Computed values

Compound & Space group & System & Functional & Result \\
\hline
Hf2Zr2CN3 & R-3m & (01-15) surface & r²SCAN & work function 3.08 eV \\
manganese ruthenium antimonide (MnRuSb$_{2}$) & No. 58 & - & r2SCAN+rVV10 & D$_{calc}$ 8.47 g/cm³; cohesive energy E$_{c}$ 4.14 eV/atom; electronic DOS g(E$_{F}$) 0.424 per eV per atom \\
Rh$_{2}$BeAl intermetallic & No. 123 & - & r²SCAN & modulus of rigidity (G) 119 GPa; Young's modulus (Y) 303 GPa \\
MoMn2C & Pnma & - & r²SCAN & D$_{calc}$ 8.31 g/cm³; cohesive energy E$_{c}$ 4.88 eV/atom; electronic DOS g(E$_{F}$) 0.482 per eV per atom \\
magnesium mercury oxide (Mg$_{4}$HgO$_{5}$) & No. 166 & - & r²SCAN & D$_{calc}$ 5.86 g/cm³; E$_{hull}$ (compound itself excluded from the hull) 24 meV atom⁻¹; cohesive energy E$_{c}$ 4.59 eV/atom \\
cobalt scandium zirconium oxide (CoSc$_{2}$ZrO$_{6}$) & No. 33 & - & r2SCAN+U & volume 12.2 Å³/atom \\
yttrium tin hydride (Y$_{3}$SnH$_{4}$) & No. 123 & - & r²SCAN & ΔE$_{f}$ -0.81 eV/atom \\
scandium indium selenide (Sc$_{3}$InSe$_{6}$) & No. 156 & - & r2SCAN+rVV10 & D$_{calc}$ 4.69 g/cm³; E$_{hull}$ (compound itself excluded from the hull) 60 meV atom⁻¹; cohesive energy E$_{c}$ 4.74 eV/atom \\